Computed values

Ca5Si3 (I4/mcm) / DFT (r2SCAN) / theoretical density 2.20 g/cm3 / E_compound − E_competing phases -4 meV atom⁻¹ / cohesive energy 3.62 eV per atom / total DOS at the Fermi energy 0.25 per eV per atom; vs measured: density = 2.22 g/cm³ (Cr5B3 type, single crystal, X-ray density)
ZrCo2B2 (I4/mmm), (103) surface, no spin / DFT (r2SCAN) / E_vac − E_F 4.27 eV
W31Zr (Fm-3m) / DFT (r2SCAN) / formation energy 0.01 eV per atom
Ga2Ag2Te3Se (C2) / hybrid DFT (HSE06) / calculated lowest direct bandgap 1.26 eV
ZnCu4Ni3(31-1) slab (C2/m) / DFT (r2SCAN) / ΔE_ads of undissociated NH3 at the r²SCAN level -0.92 eV
Pd8Fe3(20-5) slab (C2/m) / DFT (r2SCAN) / γ_surf 1.80 J/m²
Ni7MnTa16O48 (C2/m) / r2SCAN+U / net spin moment 0.04 μB per atom
Cr8Fe3MgO16 (P-4m2) / hybrid DFT (HSE06) / volume 10.4 Å³ per atom
ordered Hg0.8Cd0.2Te (I-4m2) / r2SCAN+rVV10 (remark: 81% if the elements aren't told apart) / surface area fraction of the dominant form on the equilibrium crystal shape 46 %
Te5O4F22 (I41/a), (103) surface / r2SCAN+rVV10 / γ_surf 0.12 J/m²
GdHfRh2 (P4/mmm), (102) surface / DFT (r2SCAN) / E_vac − E_F 3.73 eV
VPtO4 (I41md) / DFT (r2SCAN) / shear modulus G 106 GPa / Young's modulus 280 GPa
AuPd6V (P4/mmm) / DFT (r2SCAN) / volume 15.0 Å³ per atom
AlInO3(10-10) slab (P63/mmc) / r2SCAN+rVV10 / E_vac − E_VBM 5.78 eV
BiAgPd2 (Pmma) / r2SCAN+rVV10 / formation energy -0.14 eV per atom
ScMg15Cu16As16H (Pm), no spin / DFT (r2SCAN) / volume 16.1 Å³ per atom